DFT results

crystal	space group	case	theory	electron effective mass [m_e]
Ti<sub>2</sub>Pt<sub>2</sub>GeSi	R3m	-0.8% biaxial strain in the (0001) plane	GGA-PBE	0.56
Al8Te3Se3S2	P3m1	-	r2SCAN+D4	0.54